Simulation summary

At the r2SCAN+rVV10 level, C₁₄H₁₇N₃O₂ (P1̄) shows an energy spacing of the two uppermost valence bands of 0.09 eV.
According to r2SCAN, Er₂HfS₅ (Pnma) has an energy spacing of the two uppermost valence bands of 0.09 eV.
According to r2SCAN+U, wattersite (CrHg₅O₆) has an energy spacing of the two uppermost valence bands of 0.06 eV.
According to r2SCAN, spinel ZnIn2O4 (Fd-3m) has an energy spacing of the two uppermost valence bands of 0.00 eV.